r²SCAN run on amorphous Ga2O3, O atom (bonded to 3 Ga; 2.84 Å from the defect) at an O vacancy (charge +2; the missing O was bonded to 4 Ga; nearest metals Ga at 2.0 Å, Ga at 2.1 Å, Ga at 2.5 Å, Ga at 2.7 Å and Ga at 3.1 Å) (remark: such values missed their lab check; a learned potential made the glass) finished: quadrupole coupling C_Q of ¹⁷O = 4.25 MHz, field-gradient asymmetry η = 0.29
LAK on r2SCAN geometries run on amorphous oxide of In and Ga in the atomic ratio 3:1, O atom (bonded to 2 In and 1 Ga; 3.16 Å from the defect) at an O vacancy holding two H (charge +2; as one H on metal and a hydroxyl; the missing O was bonded to 2 In and 2 Ga; nearest metals Ga at 1.8 Å, In at 2.4 Å, Ga at 2.4 Å, In at 2.4 Å and Ga at 3.4 Å) (remark: such values missed their lab check; a learned potential made the glass) finished: quadrupole coupling C_Q of ¹⁷O = 6.11 MHz
LAK on r2SCAN geometries run on amorphous indium gallium zinc oxide with an atomic ratio of In:Ga:Zn = 1:1:4, O atom (bonded to 1 In and 3 Zn; 3.20 Å from the defect) at an O vacancy (charge 0; the missing O was bonded to 4 Zn; nearest metals Zn at 1.6 Å, Zn at 1.7 Å, Zn at 1.8 Å, Zn at 1.8 Å and Ga at 3.5 Å) (remark: such values missed their lab check; a learned potential made the glass) finished: quadrupole coupling C_Q of ¹⁷O = -1.95 MHz
r²SCAN run on amorphous indium gallium zinc oxide with an atomic ratio of In:Ga:Zn = 2:3:1, O atom (bonded to 4 Ga; 2.67 Å from the defect) at an O vacancy holding one H (charge +1; as H on metal; the missing O was bonded to 1 In, 2 Ga and 1 Zn; nearest metals Ga at 2.0 Å, Zn at 2.1 Å, In at 2.3 Å, Ga at 2.4 Å and Ga at 3.4 Å) (remark: such values missed their lab check; a learned potential made the glass; includes a lasting rearrangement of the glass) finished: quadrupole coupling C_Q of ¹⁷O = 4.78 MHz, field-gradient asymmetry η = 0.48
r²SCAN run on amorphous oxide of In and Ga in the atomic ratio 1:2, O atom (bonded to 1 In and 2 Ga; 2.74 Å from the defect) at interstitial H (charge -1; as H on metal; nearest metals Ga at 1.7 Å, In at 1.9 Å, In at 2.4 Å, Ga at 2.9 Å and Ga at 3.4 Å) (remark: such values missed their lab check; a learned potential made the glass; usually not the lowest form at this charge) finished: quadrupole coupling C_Q of ¹⁷O = 5.45 MHz, field-gradient asymmetry η = 0.35
HSE06 on r2SCAN geometries run on amorphous In-Zn oxide (In:Zn = 1:2), O atom (bonded to 2 In and 2 Zn; 2.42 Å from the defect) at an O vacancy (charge +2; the missing O was bonded to 2 In and 2 Zn; nearest metals Zn at 2.1 Å, Zn at 2.3 Å, In at 2.4 Å, In at 2.4 Å and Zn at 2.8 Å) (remark: such values missed their lab check; a learned potential made the glass; includes a lasting rearrangement of the glass) finished: quadrupole coupling C_Q of ¹⁷O = -3.72 MHz
HSE06 on r2SCAN geometries run on amorphous In-Ga oxide (In:Ga = 1:1), O atom (bonded to 2 In and 2 Ga; to 1 In and 2 Ga without the defect; 3.36 Å from the defect) at interstitial H (charge -1; as H on metal; nearest metals Ga at 1.6 Å, In at 2.0 Å, Ga at 2.7 Å, In at 2.7 Å and Ga at 3.3 Å) (remark: such values missed their lab check; a learned potential made the glass; usually not the lowest form at this charge) finished: quadrupole coupling C_Q of ¹⁷O = 4.62 MHz
LAK on r2SCAN geometries run on amorphous Ga-Zn oxide (Ga:Zn = 1:1), O atom (bonded to 3 Zn; 3.25 Å from the defect) at an O vacancy holding one H (charge -1; as H on metal; the missing O was bonded to 1 Ga and 2 Zn; nearest metals Ga at 1.7 Å, Zn at 2.0 Å, Zn at 2.3 Å, Zn at 2.8 Å and Ga at 3.6 Å) (remark: such values missed their lab check; a learned potential made the glass; it may ionize in a larger cell; metals trap two of the electrons) finished: quadrupole coupling C_Q of ¹⁷O = 4.77 MHz